Relaxed structures from a DFT study of Hf on W's site at the 1/2⟨111⟩ edge dislocation in W (Im-3m)

They can include metastable forms and reference structures, such as a clean host or a free molecule. Learned potentials proposed many of the starting structures, and made any amorphous part.

The defect in the dipole's cell (HfW608), relaxed in PBEsol with the first 431 atoms held:
609
Lattice="39.8148 0 0 0.4843 31.2347 -2.5757 0 0 7.7272" pbc="T T T"
W 19.298 15.622 -1.289
W 0.711 15.689 -1.291
W 3.355 15.82 -1.294
W 16.659 15.759 -1.286
W 6.01 15.929 -1.294
W 14.012 15.882 -1.284
W 8.679 15.984 -1.291
W 11.351 15.967 -1.287
W 0.592 20.234 -1.29
W 3.272 20.339 -1.292
W 16.762 20.297 -1.286
W 5.967 20.417 -1.292
W 11.377 20.444 -1.288
W 14.076 20.389 -1.286
W 8.672 20.455 -1.29
W 3.152 24.807 -1.289
W 16.925 24.777 -1.291
W 5.909 24.88 -1.291
W 8.663 24.918 -1.29
W 11.415 24.911 -1.289
W 14.168 24.861 -1.289
W 40.011 29.091 -1.287
W 3.028 29.21 -1.289
W 17.08 29.177 -1.29
W 5.849 29.31 -1.29
W 14.257 29.289 -1.29
W 8.653 29.368 -1.291
W 11.45 29.361 -1.29
W 5.374 9.097 -0.057
W 7.901 9.272 -0.063
W 0.574 0.068 -0.001
W 17.627 0.074 -0.002
W 3.426 0.197 -0.001
W 14.772 0.211 -0.003
W 6.273 0.311 -0.003
W 11.928 0.324 0
W 9.102 0.365 -0.002
W 26.237 4.12 -0.001
W 29.012 4.095 0
W 31.789 4.123 0.001
W 23.455 4.192 0
W 34.573 4.195 0
W 20.657 4.295 0.002
W 37.372 4.295 -0.003
W 0.37 4.408 -0.006
W 17.84 4.415 0.005
W 3.21 4.536 -0.01
W 14.991 4.553 0.006
W 6.105 4.687 -0.01
W 12.079 4.715 -0.001
W 9.093 4.819 0
W 23.569 8.638 -0.002
W 26.292 8.576 -0.002
W 29.019 8.553 -0.001
W 31.748 8.574 0.001
W 34.474 8.634 0.002
W 20.855 8.729 0.001
W 37.193 8.722 -0.002
W 18.154 8.838 0.008
W 39.901 8.827 -0.008
W 2.76 8.949 -0.023
W 15.489 8.968 0.026
W 10.375 9.293 0.041
W 29.024 13.022 -0.001
W 31.713 13.048 0.002
W 23.664 13.137 -0.005
W 26.338 13.055 -0.004
W 34.39 13.124 0.003
W 37.052 13.234 0.002
W 21.007 13.252 -0.003
W 18.364 13.384 -0.001
W 39.701 13.363 0
W 2.523 13.502 -0.004
W 15.731 13.528 0.002
W 5.157 13.643 -0.005
W 7.801 13.742 -0.004
W 13.098 13.666 0.002
W 10.452 13.753 0
W 18.472 17.949 0.001
W 39.592 17.923 -0.003
W 2.43 18.047 -0.005
W 5.097 18.148 -0.005
W 15.82 18.071 0.002
W 7.779 18.21 -0.003
W 10.468 18.217 0
W 13.151 18.166 0.002
W 18.644 22.481 -0.005
W 2.308 22.552 -0.002
W 5.031 22.632 -0.004
W 15.933 22.578 -0.001
W 7.758 22.681 -0.003
W 10.486 22.687 -0.001
W 13.212 22.651 0
W 18.875 26.91 -0.005
W 2.158 26.983 0
W 16.072 27.02 -0.002
W 4.952 27.076 -0.002
W 7.733 27.134 -0.003
W 10.508 27.145 -0.002
W 13.285 27.104 -0.001
W 38.972 31.217 -0.001
W 12.895 9.13 0.063
W 7.845 6.914 1.249
W 22.458 2.027 1.288
W 36.509 2.071 1.286
W 19.623 2.152 1.289
W 39.346 2.193 1.285
W 2.385 2.325 1.284
W 16.77 2.29 1.288
W 13.895 2.44 1.286
W 5.261 2.468 1.286
W 8.141 2.579 1.282
W 11.014 2.568 1.288
W 28.098 6.325 1.287
W 30.85 6.332 1.288
W 22.591 6.436 1.289
W 25.346 6.362 1.287
W 33.605 6.383 1.288
W 19.829 6.534 1.292
W 36.365 6.465 1.286
W 17.058 6.646 1.3
W 39.13 6.564 1.281
W 2.091 6.674 1.271
W 4.908 6.789 1.259
W 14.248 6.765 1.31
W 11.331 6.902 1.325
W 25.418 10.831 1.284
W 28.12 10.79 1.286
W 30.826 10.796 1.288
W 33.528 10.847 1.29
W 22.728 10.913 1.284
W 36.219 10.936 1.29
W 20.054 11.022 1.287
W 38.894 11.047 1.287
W 17.401 11.149 1.293
W 1.731 11.175 1.279
W 4.355 11.326 1.27
W 14.775 11.3 1.302
W 6.958 11.479 1.267
W 9.565 11.543 1.288
W 12.173 11.461 1.306
W 22.818 15.442 1.283
W 36.124 15.464 1.291
W 20.178 15.576 1.285
W 38.766 15.598 1.287
W 1.592 15.734 1.284
W 17.539 15.714 1.289
W 14.896 15.844 1.292
W 4.239 15.86 1.281
W 12.24 15.945 1.29
W 6.899 15.955 1.283
W 9.57 15.986 1.287
W 1.483 20.271 1.284
W 17.653 20.261 1.288
W 4.169 20.369 1.283
W 6.868 20.435 1.285
W 12.278 20.431 1.289
W 14.973 20.361 1.29
W 9.574 20.457 1.287
W 1.309 24.746 1.289
W 17.845 24.745 1.283
W 4.072 24.835 1.286
W 15.086 24.836 1.286
W 6.828 24.898 1.285
W 9.58 24.921 1.286
W 12.332 24.899 1.287
W 1.141 29.131 1.288
W 18.025 29.135 1.285
W 3.97 29.246 1.286
W 6.786 29.336 1.285
W 12.383 29.343 1.285
W 15.196 29.255 1.286
W 9.586 29.374 1.285
W 3.644 8.994 2.544
W 6.228 9.16 2.504
W 8.746 9.3 2.54
W 18.579 0.028 2.575
W 1.525 0.112 2.575
W 4.377 0.238 2.574
W 15.724 0.166 2.573
W 7.218 0.338 2.571
W 12.874 0.291 2.574
W 10.042 0.362 2.574
W 27.163 4.106 2.575
W 29.937 4.099 2.576
W 32.716 4.143 2.576
W 24.384 4.164 2.575
W 35.505 4.226 2.575
W 21.591 4.258 2.577
W 38.308 4.331 2.572
W 1.313 4.449 2.568
W 18.781 4.373 2.579
W 15.946 4.505 2.583
W 4.167 4.583 2.566
W 7.089 4.737 2.574
W 13.058 4.661 2.581
W 10.076 4.81 2.566
W 24.476 8.614 2.573
W 27.2 8.563 2.574
W 29.928 8.555 2.576
W 32.656 8.59 2.577
W 21.758 8.696 2.575
W 35.381 8.661 2.577
W 19.052 8.8 2.581
W 38.098 8.755 2.572
W 0.982 8.865 2.564
W 16.375 8.921 2.593
W 13.754 9.07 2.625
W 11.222 9.255 2.642
W 27.232 13.038 2.573
W 29.921 13.024 2.576
W 24.554 13.105 2.571
W 32.607 13.068 2.578
W 21.891 13.211 2.572
W 35.28 13.158 2.579
W 19.244 13.339 2.574
W 37.936 13.276 2.577
W 0.766 13.408 2.574
W 16.608 13.479 2.577
W 3.401 13.55 2.571
W 13.976 13.623 2.578
W 6.037 13.683 2.571
W 11.336 13.732 2.577
W 8.685 13.758 2.573
W 19.353 17.905 2.576
W 0.66 17.966 2.572
W 16.705 18.033 2.577
W 3.317 18.084 2.57
W 14.043 18.138 2.578
W 5.99 18.174 2.571
W 8.675 18.219 2.573
W 11.364 18.205 2.576
W 0.498 22.487 2.577
W 16.838 22.548 2.574
W 3.215 22.581 2.572
W 14.12 22.63 2.576
W 5.939 22.653 2.572
W 8.667 22.688 2.573
W 11.395 22.68 2.575
W 3.09 27.016 2.574
W 17.005 26.986 2.572
W 5.88 27.1 2.573
W 8.658 27.144 2.573
W 11.433 27.137 2.574
W 14.212 27.08 2.574
W 20.015 31.216 2.575
W 3.022 6.712 3.841
W 5.87 6.835 3.829
W 5.223 11.382 3.842
W 7.826 11.514 3.846
W 20.57 2.109 3.864
W 37.454 2.111 3.861
W 0.48 2.236 3.86
W 17.724 2.243 3.864
W 3.342 2.372 3.86
W 14.856 2.39 3.862
W 6.223 2.512 3.862
W 11.973 2.532 3.86
W 9.099 2.584 3.859
W 26.263 6.345 3.862
W 29.015 6.322 3.863
W 31.768 6.345 3.864
W 23.51 6.408 3.863
W 34.524 6.407 3.863
W 20.75 6.499 3.866
W 37.286 6.497 3.86
W 0.238 6.599 3.854
W 17.984 6.607 3.872
W 15.193 6.724 3.884
W 8.96 6.919 3.85
W 12.319 6.864 3.899
W 26.318 10.813 3.861
W 29.022 10.786 3.862
W 31.728 10.808 3.864
W 23.624 10.882 3.859
W 34.427 10.874 3.866
W 20.943 10.983 3.861
W 37.113 10.971 3.865
W 18.283 11.105 3.866
W 39.78 11.088 3.86
W 2.609 11.222 3.852
W 15.648 11.246 3.874
W 13.041 11.413 3.883
W 10.437 11.53 3.874
W 21.058 15.53 3.86
W 37.005 15.508 3.865
W 39.646 15.643 3.862
W 18.419 15.668 3.863
W 2.473 15.778 3.858
W 15.778 15.802 3.867
W 5.124 15.897 3.857
W 13.127 15.916 3.867
W 7.788 15.974 3.86
W 10.46 15.981 3.864
W 18.542 20.222 3.863
W 2.377 20.306 3.859
W 15.868 20.331 3.865
W 5.068 20.395 3.859
W 7.77 20.447 3.861
W 13.178 20.412 3.865
W 10.476 20.453 3.863
W 2.231 24.778 3.863
W 16.005 24.808 3.861
W 4.99 24.859 3.861
W 7.746 24.911 3.861
W 10.498 24.919 3.862
W 13.25 24.882 3.862
W 18.971 29.092 3.86
W 2.086 29.171 3.863
W 16.137 29.217 3.861
W 4.91 29.28 3.861
W 13.319 29.319 3.861
W 7.72 29.356 3.861
W 10.518 29.371 3.861
W 16.676 0.12 5.149
W 5.325 0.277 5.149
W 13.822 0.253 5.149
W 8.161 0.356 5.148
W 36.438 4.259 5.149
W 39.246 4.369 5.146
W 2.259 4.491 5.142
W 5.133 4.634 5.141
W 11.078 4.768 5.137
W 25.384 8.593 5.149
W 39.001 8.79 5.146
W 1.873 8.905 5.135
W 4.513 9.043 5.108
W 7.064 9.223 5.073
W 28.128 13.027 5.149
W 25.445 13.078 5.147
W 22.777 13.173 5.147
W 20.125 13.295 5.148
W 1.645 13.455 5.149
W 4.278 13.598 5.146
W 6.918 13.717 5.147
W 38.711 17.879 5.149
W 1.544 18.008 5.147
W 4.206 18.118 5.146
W 6.884 18.195 5.147
W 17.742 22.515 5.148
W 4.122 22.608 5.147
W 6.848 22.669 5.148
W 17.939 26.949 5.147
W 6.806 27.119 5.148
W 9.583 27.148 5.149
W 15.141 27.052 5.149
W 39.438 0.025 5.15
W 2.475 0.155 5.151
W 10.984 0.347 5.151
W 25.311 4.14 5.151
W 28.088 4.098 5.151
W 30.863 4.108 5.152
W 22.524 4.224 5.152
W 33.644 4.167 5.151
W 19.72 4.334 5.154
W 16.896 4.459 5.158
W 14.028 4.606 5.156
W 8.095 4.783 5.159
W 28.11 8.556 5.15
W 30.838 8.562 5.152
W 33.565 8.611 5.153
W 22.663 8.666 5.15
W 36.287 8.69 5.151
W 19.952 8.763 5.154
W 17.263 8.878 5.163
W 14.616 9.017 5.187
W 12.057 9.2 5.225
W 9.556 9.3 5.156
W 30.817 13.033 5.152
W 33.499 13.094 5.154
W 36.167 13.195 5.154
W 38.819 13.319 5.152
W 17.486 13.431 5.151
W 14.854 13.577 5.154
W 12.218 13.703 5.154
W 9.568 13.762 5.15
W 20.233 17.86 5.15
W 17.589 17.992 5.153
W 14.932 18.106 5.154
W 9.572 18.221 5.15
W 12.259 18.189 5.153
W 1.403 22.52 5.151
W 15.027 22.606 5.151
W 9.577 22.69 5.15
W 12.304 22.668 5.151
W 1.223 26.947 5.152
W 4.022 27.047 5.15
W 12.358 27.123 5.15
W 20.968 31.17 5.151
W 38.021 31.173 5.15
W 35.567 2.032 6.438
W 21.515 2.067 6.44
W 18.675 2.197 6.44
W 38.399 2.151 6.436
W 1.431 2.28 6.436
W 15.814 2.339 6.439
W 4.301 2.42 6.437
W 12.933 2.49 6.436
W 7.182 2.55 6.436
W 10.057 2.582 6.439
W 27.181 6.332 6.438
W 29.933 6.325 6.439
W 24.428 6.383 6.439
W 32.686 6.362 6.44
W 35.444 6.435 6.438
W 21.671 6.467 6.441
W 38.208 6.53 6.435
W 1.163 6.636 6.426
W 18.907 6.569 6.446
W 3.961 6.749 6.413
W 6.849 6.882 6.393
W 27.219 10.799 6.437
W 29.924 10.788 6.439
W 32.629 10.825 6.441
W 21.835 10.947 6.436
W 24.52 10.855 6.435
W 35.324 10.903 6.442
W 38.005 11.008 6.439
W 0.849 11.131 6.433
W 19.167 11.063 6.44
W 16.523 11.196 6.447
W 3.483 11.273 6.424
W 6.089 11.435 6.417
W 8.694 11.537 6.429
W 21.938 15.485 6.435
W 37.886 15.553 6.44
W 16.128 6.685 6.456
W 13.293 6.811 6.466
W 10.273 6.922 6.451
W 13.906 11.357 6.457
W 11.304 11.501 6.455
W 28.219 24.303 -1.367
W 27.289 19.734 -1.309
W 29.908 19.683 -1.284
W 32.515 19.797 -1.267
W 24.696 19.897 -1.306
W 22.076 20.049 -1.298
W 35.12 19.965 -1.275
W 37.75 20.111 -1.284
W 19.431 20.181 -1.29
W 25.273 24.444 -1.318
W 34.642 24.491 -1.267
W 22.457 24.559 -1.305
W 37.435 24.606 -1.276
W 0.389 24.712 -1.285
W 19.686 24.673 -1.297
W 28.525 28.664 -1.295
W 31.41 28.685 -1.283
W 25.649 28.767 -1.291
W 34.295 28.823 -1.285
W 22.769 28.913 -1.292
W 19.917 29.048 -1.291
W 37.165 28.963 -1.285
W 31.757 24.362 -1.244
W 26.568 22.07 -0.066
W 26.377 17.538 -0.004
W 29.028 17.47 -0.001
W 31.683 17.515 0.001
W 34.323 17.639 0.004
W 23.743 17.67 -0.005
W 21.112 17.814 -0.002
W 36.954 17.785 0.001
W 29.069 21.862 -0.04
W 23.992 22.232 -0.035
W 34.094 22.194 0.039
W 36.728 22.336 0.015
W 21.336 22.366 -0.012
W 39.412 22.451 0.004
W 27.481 26.485 -0.002
W 30.512 26.497 -0.031
W 33.468 26.608 0.011
W 24.541 26.654 -0.013
W 21.692 26.788 -0.009
W 36.338 26.751 0.009
W 39.165 26.873 0.003
W 27.608 30.899 -0.002
W 30.434 30.885 0.002
W 24.767 30.998 0.001
W 33.268 30.963 0
W 21.916 31.127 0
W 36.12 31.087 -0.001
W 31.548 22.009 0.07
W 26.222 24.396 1.25
W 25.276 1.927 1.287
W 28.079 1.874 1.289
W 30.875 1.888 1.288
W 33.685 1.963 1.289
W 25.468 15.328 1.282
W 28.134 15.258 1.285
W 30.809 15.264 1.289
W 33.475 15.342 1.293
W 28.158 19.694 1.275
W 30.785 19.7 1.301
W 25.562 19.84 1.266
W 33.382 19.854 1.309
W 22.952 20.002 1.275
W 35.993 20.017 1.298
W 20.315 20.139 1.284
W 38.633 20.153 1.289
Hf 29.5 24.269 1.29
W 32.751 24.404 1.325
W 23.391 24.522 1.265
W 35.575 24.531 1.308
W 20.607 24.636 1.277
W 38.36 24.643 1.295
W 26.605 28.725 1.282
W 29.49 28.665 1.289
W 32.376 28.731 1.294
W 23.728 28.864 1.284
W 35.253 28.87 1.291
W 20.866 29.004 1.284
W 38.115 29.006 1.29
W 27.393 21.999 2.506
W 24.851 22.18 2.532
W 27.26 17.507 2.573
W 29.914 17.472 2.576
W 32.566 17.55 2.579
W 24.62 17.623 2.57
W 35.2 17.688 2.579
W 21.99 17.767 2.573
W 37.833 17.832 2.575
W 29.868 21.864 2.625
W 32.371 22.084 2.639
W 34.956 22.245 2.606
W 22.224 22.324 2.558
W 19.545 22.443 2.569
W 37.618 22.377 2.585
W 28.467 26.494 2.609
W 31.498 26.491 2.58
W 25.509 26.599 2.565
W 22.637 26.744 2.564
W 34.434 26.663 2.588
W 37.284 26.794 2.582
W 19.81 26.871 2.57
W 40.103 26.911 2.578
W 28.55 30.884 2.575
W 31.376 30.902 2.578
W 25.717 30.958 2.576
W 34.219 31.004 2.575
W 22.866 31.083 2.576
W 37.07 31.13 2.574
W 26.427 19.784 3.842
W 23.825 19.949 3.849
W 27.218 24.356 3.821
W 24.326 24.483 3.841
W 21.531 24.598 3.849
W 26.211 1.903 3.864
W 29.01 1.87 3.864
W 31.81 1.906 3.864
W 23.398 1.992 3.863
W 34.624 1.995 3.864
W 26.355 15.297 3.858
W 29.026 15.251 3.862
W 31.699 15.283 3.866
W 23.7 15.401 3.857
W 34.36 15.379 3.868
W 29.036 19.681 3.861
W 31.654 19.743 3.884
W 34.248 19.913 3.88
W 21.197 20.095 3.857
W 36.871 20.065 3.871
W 39.519 20.195 3.863
W 30.765 24.305 3.946
W 33.696 24.452 3.893
W 36.509 24.567 3.878
W 18.765 24.709 3.858
W 39.282 24.678 3.869
W 27.57 28.68 3.86
W 30.455 28.666 3.872
W 24.686 28.816 3.86
W 33.332 28.774 3.867
W 36.212 28.919 3.867
W 21.817 28.958 3.86
W 39.064 29.049 3.865
W 25.497 17.577 5.146
W 22.867 17.719 5.148
W 28.232 21.941 5.091
W 25.713 22.125 5.095
W 23.109 22.279 5.128
W 20.442 22.404 5.142
W 26.478 26.549 5.146
W 23.588 26.7 5.14
W 20.749 26.83 5.144
W 28.143 17.482 5.15
W 30.799 17.488 5.152
W 33.446 17.591 5.156
W 36.076 17.738 5.153
W 30.708 21.949 5.218
W 33.231 22.139 5.203
W 35.841 22.292 5.171
W 38.513 22.415 5.158
W 29.489 26.414 5.152
W 32.499 26.557 5.158
W 35.388 26.708 5.161
W 38.226 26.834 5.156
W 26.661 30.93 5.151
W 29.492 30.875 5.152
W 32.323 30.934 5.153
W 23.818 31.038 5.152
W 35.169 31.044 5.151
W 27.145 1.885 6.44
W 29.941 1.875 6.44
W 32.745 1.931 6.44
W 24.336 1.959 6.439
W 27.244 15.274 6.435
W 29.917 15.253 6.44
W 32.588 15.309 6.444
W 24.583 15.362 6.433
W 35.243 15.42 6.444
